With transition-state theory on rev-vdW-DF2//r²SCAN+rVV10 (no better than guessing on published processes), we obtain for the initial uptake of tricarbonyl(trimethylenemethane)ruthenium after the inhibitor 3-hexyne (100 Pa; a layer with a one-molecule gap in each cell wherever it stays) on bare Co(0001) surface relative to amorphous SiO2 with 4.1 OH nm⁻² (precursor at 10 Pa) (remark: this method missed its lab check on sticking probabilities; first steps on ideal surfaces, not a film's selectivity; one patch of a glass that a learned potential made; the limits are for a further step that takes 1 s or no time; the reference surface relaxed to a lower form; the slab has a lower form; this approach missed its lab check on selectivity; uptake on Co(0001) is rough) a lower bound on log10(r_uptake on Co(0001) / r_uptake on SiO2) at 250 °C of 2.2, a lower bound on log10(r_uptake on Co(0001) / r_uptake on SiO2) at 350 °C of 1.9, an upper bound of log_10(r_Co(0001)/r_SiO2), r = uptake rate, at 250 °C of 4.6 and an upper bound of log_10(r_Co(0001)/r_SiO2), r = uptake rate, at 350 °C of 5.9.